| Compound | Functional | Remark | Nearest-neighbour Cl_ads–Sc_surf distance [Å] | Nearest-neighbour Si_ads–Sc_surf distance [Å] | Maximum Cl-Si bond length within the adsorbate [Å] | d_Si–H of the adsorbed species [Å] |
|---|---|---|---|---|---|---|
| SiH$_2$Cl$_2$–ScSi(010) adsorption system (scandium/silicon surface termination, Miller indices in the c < a < b setting) | rev-vdW-DF2 | some starts fell apart, so it may be short-lived | 2.46 | 2.96 | 2.50 | 1.50 |